Simulation summary

| Compound | Symmetry | Method | Lowest optical phonon at the zone centre (negative if imaginary) [cm⁻¹] |
|---|---|---|---|
| trigonal CdZnNF | No. 156 | DFT (PBEsol) | 52.09 |